gaseous Ru(CH3)Cp(CO)2 by PBE0-D3(BJ) -> shortest Ru-C distance (centre to ligand) 1.852 Å, longest Ru-C distance (centre to ligand) 2.269 Å, intrinsic atomic orbital charge on the central Ru 0.65 e, Bader charge on the central Ru 0.78 e
gaseous Ru(dmbd)(CO)⁺, doublet, cation of: carbonyl(2,3-dimethylbutadiene)ruthenium by ωB97X-D3(BJ) -> shortest Ru-C distance (center to ligand) 1.962 Å, longest Ru-C distance (center to ligand) 2.242 Å, C-Ru-dmbd angle 132 degrees
gaseous RuCp(SiH3)(CO)2⁺, doublet, cation of: dicarbonyl(cyclopentadienyl)(silyl)ruthenium by ωB97X-D3(BJ) -> shortest Ru-C distance (center to ligand) 1.939 Å, longest Ru-C distance (center to ligand) 2.230 Å, Ru-Si distance 2.445 Å, C-Ru-C angle 99 degrees, smallest C-Ru-Cp angle 130 degrees, largest C-Ru-Cp angle 131 degrees
gaseous Ru(C6H6)(chd), chd: 1,3-cyclohexadiene by PBE0-D3(BJ) -> shortest Ru-C distance (centre to ligand) 2.120 Å, longest Ru-C distance (centre to ligand) 2.227 Å, intrinsic atomic orbital charge on the central Ru 0.58 e, Bader charge on the central Ru 0.62 e